{"compound": "VCrMnGe", "space_group": "F-43m, No. 216", "method": "MACE-MPA-0 (machine-learned potential)", "formation energy [eV per atom]": -0.19}
{"compound": "Fe6Co2PtNi", "space_group": "P4mm", "method": "HSE06 hybrid DFT", "formation energy [eV per atom]": -0.32}
{"compound": "La3Pt3InSn2", "space_group": "Amm2", "method": "DFT (PBEsol)", "formation energy [eV per atom]": -1.07}
{"compound": "Sr4Pd8In3Ga", "space_group": "Fmm2, No. 42", "method": "PET-OMat-S (machine-learned potential)", "formation energy [eV per atom]": -0.65}
{"compound": "Ca3Mg2Ga", "space_group": "Cmmm", "method": "HSE06 hybrid DFT", "remark": "doubtful: it includes the strain energy of another functional's geometry", "formation energy [eV per atom]": -0.19}
{"compound": "Zr6ON", "space_group": "P312, No. 149", "method": "r2SCAN meta-GGA", "formation energy [eV per atom]": -1.29}
{"compound": "HfTaTi2Se8", "space_group": "Cm, No. 8", "system": "free-standing 2D crystal, 1L", "method": "HSE06+D3(BJ)", "remark": "doubtful: it includes the strain energy of another functional's geometry", "formation energy [eV per atom]": -1.05}
{"compound": "SiGeS4", "space_group": "P2_1, No. 4", "method": "HSE06+D3(BJ)", "remark": "doubtful: it includes the strain energy of another functional's geometry", "formation energy [eV per atom]": -0.66}
{"compound": "Mg7In2", "space_group": "P-31m, No. 162", "method": "DFT (PBEsol)", "formation energy [eV per atom]": -0.05}
{"compound": "orthorhombic Ba2SiO4", "method": "vdW-DF-cx", "remark": "doubtful: it includes the strain energy of another functional's geometry", "formation energy [eV per atom]": -3.21, "experimental value": "formation enthalpy = -2287.8 kJ/mol (298 K)"}
{"compound": "YCu2Ga2", "space_group": "P4/nmm, No. 129", "method": "PET-OMat-S (machine-learned potential)", "formation energy [eV per atom]": -0.44}
{"compound": "ScZn2Ga2", "space_group": "I4/mmm, No. 139", "method": "MACE-MPA-0 (machine-learned potential)", "formation energy [eV per atom]": -0.31}
{"compound": "BiInSe3", "space_group": "Pnma, No. 62", "method": "HSE06 hybrid DFT", "formation energy [eV per atom]": -0.50}
{"compound": "Mn6InGa3Al2", "space_group": "Cm", "method": "MACE-MPA-0 (machine-learned potential)", "remark": "doubtful: it relaxed to a cell whose proportions differ from the given one's by over 8%", "formation energy [eV per atom]": -0.12}
{"compound": "SrSn2Te3", "space_group": "P-3m1, No. 164", "method": "DFT-LDA", "remark": "doubtful: it includes the strain energy of another functional's geometry", "formation energy [eV per atom]": -0.71}
{"compound": "Hg2STe", "space_group": "I-42d, No. 122", "method": "DFT (PBEsol)", "formation energy [eV per atom]": -0.16}